Simulation summary

bridgmanite (MgSiO3) (Pnma), Cr substituting for Mg, 1 in 8
functional: PBEsol
total magnetic moment per cell: 4 μ_B
maximum atom-resolved spin moment: 3.610 μ_B

La6InSn2 (P-62m), (10-10) face, film thickness 15.0 Å
functional: LDA
remark: doubtful: it includes the strain energy of another functional's geometry
surface formation energy: 0.95 J m⁻²

beta-Ni2P2O7, neutral V_O (site 3 of 3), 33-site supercell
functional: PBEsol+DMFT
remark: not the ground state
largest persistent d-electron local moment in the paramagnet: 1.911 μ_B
largest unscreened (instantaneous) d-shell local moment: 1.935 μ_B

Tl4ZrS4 (C2/m), O substituting for S (2-fold site), 1 in 12
functional: DD-RSH-CAM+SOC
calculated maximum gap around the Fermi energy: 1.632 eV
calculated gap between the highest occupied and lowest unoccupied levels: 1.632 eV

ordered Hg0.2Zn0.8Te (Imm2), (100) face, film thickness 6.5 Å
functional: HSE03
conduction band minimum below the vacuum level: 3.43 eV

ZrTiGe4O12 (C2), neutral Ge vacancy (site 1 of 2), 36-atom cell, from the pure elements
functional: r2SCAN
defect formation enthalpy ΔHf: 10.17 eV

BaAg2HfSe4 (I222), (010) surface, 11.4 Å film
functional: PBEsol
ionization energy: 5.54 eV

MoReS4 (Pm), sheet, 2-layer stack
functional: r2SCAN+D3(BJ)-ATM
ionization energy: 4.87 eV

MgLaNi2As2 (P-3m1)
functional: PBEsol
electronic density of states near the Fermi level (within about 0.2 eV): 0.503 states/eV per atom
Voigt–Reuss–Hill shear modulus: 56.24 GPa
Young's modulus (Voigt–Reuss–Hill average): 144.6 GPa
elastic constant C11: 220.9 GPa
elastic constant C12: 77.43 GPa
elastic constant C13: 71.61 GPa

Y8SiAs4S3 (R-3m)
functional: r2SCAN+SOC
electronic density of states near the Fermi level (within about 0.4 eV): 0.224 states/eV per atom

Ba4Ga2O (P21/m)
functional: r2SCAN+SOC
electronic density of states near the Fermi level (within about 0.4 eV): 0.710 states/eV per atom

Hf3Nb6Al5Hg (Pmc21), two solute atoms far from each other
functional: r2SCAN+SOC
remark: doubtful: it includes the strain energy of another functional's geometry
pair interaction energy E_int (negative values indicate attraction): -0.029 eV

Ta2VN3 (R32)
functional: PBEsol+DMFT
largest persistent d-electron local moment in the paramagnet: 0.091 μ_B
largest unscreened (instantaneous) d-shell local moment: 1.642 μ_B
QP mass enhancement: 1.121

ordered GaP0.2As0.8 (Imm2), (100) face, film thickness 4.0 Å
functional: r2SCAN
conduction band minimum below the vacuum level: 3.57 eV

Ba2LaFeO6 (Fm-3m)
functional: PBEsol
remark: not the ground state
ν_VRH: 0.327
longitudinal wave speed cL in a polycrystal: 5.680 km/s
shear sound speed (polycrystalline): 2.881 km/s
Debye temperature from elastic wave velocities: 394.7 K

Sr3Al2MoO9 (P-3m1), neutral Mo-on-Al antisite, 45-atom cell, from the pure elements
functional: r2SCAN+rVV10
remark: doubtful: it includes the strain energy of another functional's geometry
defect formation enthalpy ΔHf: 3.03 eV